Calculated properties

thermal ALD of TiN on N/Ti-terminated TiN(100) using Ti(C$_{6}$H$_{6}$)$_{2}$ and then (CH$_{3}$)$_{3}$CNH$_{2}$ (doses: 10 Pa for 2 s then 100 Pa for 10 s, with 5 s purges) was studied in a mean-field microkinetic model on optB88-vdW//rev-vdW-DF2 (worse than guessing on published processes) (remark: this model missed its lab check; the model lacks some of a nitride's states, so a lack of growth may be false; growth from the precursor alone may be false; the model has no sink for the precursor's carbon, so any that stays limits growth; self-limited growth, with solid C favoured), where its net N growth per cycle (400 °C) equals 0.61 atoms/nm² and its net Ti growth per cycle (400 °C) equals 0.66 atoms/nm².

An ordered monolayer of the phosphonic acid C8H19O3P (R-PO(OH)2 → RPO3H* + ½ H2, R = octyl) on bare ZrN(100) (4.77 molecules per nm², 1 per cell) was studied in BEEF-vdW on rev-vdW-DF2 geometries (remark: not checked against measurements), where its reaction energy per molecule (from the uncoated surface and the gas, negative if favourable) equals -4.03 eV and its work function of the uncoated surface equals 2.72 eV.

Mo at the Σ3 (112)[1-10] symmetric tilt grain boundary in bcc W (substituting on the most compressed W site, one solute atom per 0.74 nm²) was studied in r2SCAN meta-GGA (remark: this method missed its lab check), where its segregation energy from a substitutional site in bulk W (negative if bound) equals -0.02 eV.

An O atom (bonded to 3 Ga; to 2 Ga and 1 Zn without the defect; 3.03 Å from the defect) at an O vacancy (charge +2; the missing O was bonded to 2 Ga and 1 Zn; nearest metals Ga at 1.9 Å, Ga at 2.2 Å, Zn at 2.5 Å, Ga at 3.4 Å and Ga at 3.5 Å) in amorphous Ga-Zn oxide (Ga:Zn = 2:1) was studied in HSE06 on r²SCAN geometries (remark: such values missed their lab check; a learned potential made the glass), where its quadrupole coupling C_Q of ¹⁷O equals 5.15 MHz.

the aqueous oxidation of the Si-Ge bond of SiH2-Ge on an edge of a ten-atom cage cut from silicon and capped with H, as on a (100) face, with Si elsewhere (a cluster model of SiGe) by H2O2 (3 further explicit waters, etchant at 1 mol/L, multistep oxidation) was studied in LC-ωPBE-D3(BJ)/SMD//B3LYP-D4 (remark: this method missed its lab check; the change with temperature is unreliable; ωB97M-V's barriers for Ge and SiGe are far above those from measured etch rates), where its log10 of the Eyring rate per bond in s⁻¹ (80 °C, 1 mol/L of etchant) equals -8.1.

The band of the O-H stretch of OH bonded to Hf (one mode per cell) at the reacting site after the step (O)2HfCl2* + H2O → (O)2HfCl(OH)* + HCl (earlier: HfCl4 binds at O-H and loses Cl as HCl, then the grafted group loses Cl as HCl to another O-H) on a-SiO$_{2}$ (4.1 OH/nm²) (1.5 nm² cell) was studied in rev-vdW-DF2 (remark: not checked against measurements; one small patch, and a learned potential made the glass; the product may have lower forms), where its infrared intensity (per cell, field normal to the surface) equals 74 km/mol.

Al–N(CH$_{3}$)$_{2}$ bond scission in adsorbed Al(N(CH$_{3}$)$_{2}$)2(EtCp) giving Al(N(CH$_{3}$)$_{2}$)(EtCp)* + N(CH$_{3}$)$_{2}$* on RuAl(110) with mixed Al/Ru termination was studied in RPBE//rev-vdW-DF2 (remark: an adsorbate's ring lies on the surface, and has nearly left its metal), where its activation barrier from the adsorbed reactant equals 1.24 eV.

Within r²SCAN+rVV10, the reaction La-O + HCl → La-Cl + H-O of one molecule with one La-O bond in a-LaAlO$_{3}$ (at one 2.28 Å bond picked for a low transition state, with the attacked La bonded to 6 O, and the leaving O to 3 La at angles of 103° and 114° to the bond, in the product) (remark: a learned potential made the glass; other bonds change too; the molecule falls apart with no barrier; the attacked bond doesn't fully break) is found to have a Bader charge of the attacked La of 2.13 e, a Bader charge of the leaving O of -1.33 e, a Bader charge of the molecule's Cl of -0.79 e and a Bader charge of the transferred H of 0.58 e.

Within r²SCAN molecular dynamics, the recoil ejection of SiH from the surface of 2×1-reconstructed Si$_{0.5}$Ge$_{0.5}$(100) with one H on each dimer atom, modified by adding O at 6.5 per nm² (kick along the outward normal to the group SiH as a whole, which has 3 Si-O bonds to the surface and whose Si lies 1.21 Å below the highest atom, 1.22 nm² cell at 0 K) (remark: not checked against measurements) is found to have an outward kinetic energy left to the SiHO once it has escaped (estimated after a recoil of 19.42 eV) of 0.73 eV and an outward kinetic energy left to the SiHO once it has escaped (estimated after a recoil of 20.49 eV) of 1.72 eV.

Si-N bond scission by aqueous H$_{3}$PO$_{4}$ in SiF$_{3}$-NHSiH$_{3}$ (a model cluster for Si3N4) (4 further explicit waters, etchant at 1 mol/L, associative path) was studied in ωB97M-V/C-PCM//B3LYP-D4 (remark: this method missed its lab check), where its Gibbs energy of the fourth intermediate relative to the separated reactants (adduct, 25 °C) equals -26.4 kJ/mol, its Gibbs energy of the fifth transition state relative to the separated reactants (Si-N breaks, 25 °C) equals 18.0 kJ/mol and its Gibbs energy of the product complex relative to the separated reactants (25 °C) equals -42.9 kJ/mol.

I41/amd TiO$_{2}$ (anatase) as a freestanding (100) slab 8 cation layers thick (2×1 cell, with 2 × (O replaced by 2 Cl) on each face per 72 Å² cell) was studied in r²SCAN+rVV10 (remark: not checked against measurements), where its mean cation Bader charge in cation layer 1 (counted from the surface, mean of both faces) equals 2.27 e, its mean cation Bader charge in cation layer 2 (counted from the surface, mean of both faces) equals 2.32 e, its mean cation Bader charge in cation layer 3 (counted from the surface, mean of both faces) equals 2.35 e and its mean cation Bader charge in cation layer 4 (counted from the surface, mean of both faces) equals 2.36 e.

Within optB88-vdW//rev-vdW-DF2, H abstraction from adsorbed Mo((CH$_{3}$)$_{3}$CN)2(N(CH$_{3}$)$_{2}$)2, giving Mo(CH$_{3}$C(CH$_{2}$)(CH$_{3}$)N)((CH$_{3}$)$_{3}$CN)(N(CH$_{3}$)$_{2}$)2* and H*, on Mo(321) at a NH precoverage of 9.0 nm⁻² (1.67 nm² cell) (remark: the same calculation in rev-vdW-DF2 missed its lab check on clean surfaces' barriers; the layer rearranges into a higher form than its reference, and a lower one may exist; it may split as it lands; the barrier may be far too high, as the path may not begin at the reactant's lowest pose; the search may have missed a lower arrangement of the layer) is found to have an activation barrier from the adsorbed reactant of 2.30 eV.

Within r²SCAN+rVV10 on rescaled rev-vdW-DF2 geometries, Mg substituting for one Si atom at a depth of 2.1 Å in Sc-terminated ScSi(010) (axes c < a < b) (remark: the same calculation in rev-vdW-DF2 missed its lab check on pure metals) is found to have a substitution energy (Mg taken from solid Mg, Si returned to solid Si) of 2.27 eV and a segregation energy (from the like site 5.4 Å deep, negative if this site is favored) of -0.21 eV.

Within PBEsol on rescaled r²SCAN geometries, one additional N atom incorporated in an amorphous Ru$_{80}$P$_{20}$ matrix (mean over cells, most stable site half filled in equilibrium with ideal N2 gas) (remark: not checked against measurements; a learned potential made the glass) is found to have a log10 of the gas pressure in bar (25 °C) of 14.0, a log10 of the gas pressure in bar (100 °C) of 13.1 and a log10 of the gas pressure in bar (400 °C) of 11.3.

Vacancy-mediated Ni diffusion on the Ta sublattice in WC-type tantalum(III) nitride (path: the lowest for long-range travel within one plane) was studied in RPBE (remark: not checked against measurements), where its migration barrier equals 2.70 eV.

An O atom (bonded to 1 In and 3 Zn; 3.04 Å from the defect) at an O vacancy holding one H (charge -1; as H on metal; the missing O was bonded to 4 Zn; nearest metals Zn at 1.6 Å, Zn at 1.6 Å, Zn at 1.8 Å, Zn at 2.1 Å and Zn at 3.3 Å) in amorphous InZnO_x (In/Zn = 1/2) was studied in r2SCAN meta-GGA (remark: not checked against measurements; a learned potential made the glass; it may ionize in a larger cell; metals trap two of the electrons, and in HSE06 such forms are almost never as stable as charge +1; without the cell's charged background, about 0.2 eV higher per unit of positive charge; with the core hole its sign may differ), where its initial-state O 1s binding-energy shift (relative to its element's mean in the defect-free film) equals 0.11 eV and its initial-state O 1s binding-energy shift (relative to the same atom without the defect) equals 0.17 eV.

An ordered monolayer of the phosphonic acid C12H27O3P (R-PO(OH)2 → RPO3H* + ½ H2, R = dodecyl) on clean Nb(110) single-crystal surface was studied in r²SCAN+rVV10 on rev-vdW-DF2 geometries (remark: not checked against measurements; a small difference, which magnifies errors), where its reaction energy per added molecule (on going from 3.72 to 4.34 per nm², negative if favourable) equals -4.0 eV and its reaction energy per added molecule (on going from 4.34 to 5.21 per nm², negative if favourable) equals -3.9 eV.

Within rev-vdW-DF2, an ordered monolayer of the thiol C18H38S (R-SH → RS* + ½ H2, R = octadecyl) on clean Cu(110) single-crystal surface (4.46 molecules per nm², 2 per cell) (remark: this kind of calculation missed its lab check; without the metal adatoms that real thiolates bind; such changes were mostly too negative; a thicker slab binds a little more weakly) is found to have a change in work function on coating of -0.66 eV.

the dissociation of adsorbed CH$_{3}$N(CH$_{3}$)CHCH$_{2}$ into adsorbed N(CH$_{3}$)$_{2}$ and CH$_{2}$CH on Ni/Si-terminated NiSi(010) (lattice parameters b < a < c) was studied in rev-vdW-DF2 (remark: this method missed its lab check), where its activation barrier from the adsorbed reactant equals 0.90 eV and its energy of the transition state relative to the gas-phase reactant equals -1.15 eV.

An O atom (neighbours Ga at 1.85 Å (which has 4 O), Zn at 1.95 Å (4 O), In at 2.14 Å (6 O); 2.57 Å from the defect) at interstitial H (charge -1; as H on metal; nearest metals In at 1.8 Å, Ga at 2.0 Å, Zn at 2.0 Å, Ga at 2.8 Å and Ga at 3.1 Å) in a-In–Ga–Zn–O with cation ratio In:Ga:Zn = 3:2:1 was studied in r2SCAN meta-GGA (remark: not checked against measurements; a learned potential made the glass; usually not the lowest form at this charge; without the cell's charged background, about 0.2 eV higher per unit of positive charge; with the core hole its sign may differ), where its initial-state O 1s binding-energy shift (relative to its element's mean in the defect-free film) equals -0.42 eV and its initial-state O 1s binding-energy shift (relative to the same atom without the defect) equals -0.65 eV.

H$_{2}$* + Cl* → HCl* + H* at the (110) facet of IrAl terminated by both Al and Ir, with 7.8 Cl per nm² already preadsorbed (1.02 nm² cell) was studied in harmonic transition-state theory on RPBE//rev-vdW-DF2 (remark: the layer rearranges into a higher form than its reference, and a lower one may exist), where its log10 of the forward rate constant in s⁻¹ (200 °C, per site at unit coverages) equals -3.5, its log10 of the forward rate constant in s⁻¹ (300 °C, per site at unit coverages) equals -1.4, its log10 of the forward rate constant in s⁻¹ (400 °C, per site at unit coverages) equals 0.1 and its log10 of the backward rate constant in s⁻¹ (300 °C, per site at unit coverages) equals -7.6.

Within RPBE//r²SCAN+rVV10, the etch step (*Si)SiF3 + HCl(g) → *SiH + SiClF3(g) (HCl breaking the last Si-Si back bond; once the site has reacted with 2 HF) on Si(110):H (1 H per top Si) (1.25 nm² cell) (remark: r2SCAN+rVV10 missed its lab check on barriers; a lower path may exist) is found to have an activation barrier (from the adsorbed state) of 3.07 eV and a transition-state energy (relative to the separated reactants) of 3.10 eV.

An O atom (bonded to 4 In; 3.58 Å from the defect) at interstitial H (charge +1; as a hydroxyl; nearest metals In at 2.6 Å, In at 2.7 Å, In at 2.8 Å, In at 2.9 Å and In at 3.0 Å) in amorphous In-Zn oxide (In:Zn = 5:1) was studied in r2SCAN meta-GGA (remark: such values missed their lab check; a learned potential made the glass), where its quadrupole coupling C_Q of ¹⁷O equals 1.75 MHz and its field-gradient asymmetry η equals 0.79.

an MFM capacitor at V = 0 (film: Pca21 ZrO$_{2}$ (001), both electrodes: WN (0001) with N termination) (8 cation planes thick, NiAs-type WN strained to fit the film, abrupt single-domain model, polarization counted from cubic fluorite) was studied in TASK on r²SCAN+rVV10 geometries (remark: the same calculation in HSE06 missed its lab check; the electrode is strained by up to 6.8%; an electrode reconstructed), where its electron barrier (interface that the polarization points away from) equals 1.50 eV and its hole barrier (interface that the polarization points toward) equals 1.39 eV.